First-principles data

PtTaTe4 [#10], at 6 GPa; rVV10; average DOS within approximately ±0.2 eV of the Fermi level 0.572 states/eV per atom
wurtzite CdSe [#186], -0.8% biaxial strain in the (11-20) plane; DFT-PBE; calculated minimum direct energy gap 0.545 eV; vs measured: unstrained CdSe (hexagonal, P63mc): band gap 1.74 eV